Computed values

Compound, System, Theory, Remark, Segregation energy from a substitutional site in bulk RuAl (negative if bound) [eV]
phosphorus atom replacing aluminum at the Σ3 [1-10](112) symmetric tilt grain boundary in RuAl of CsCl type, "substitutional at the most compressed Al site, one solute per 0.87 nm²", r2SCAN, not checked against measurements; the host has moments that may be an artifact, 0.14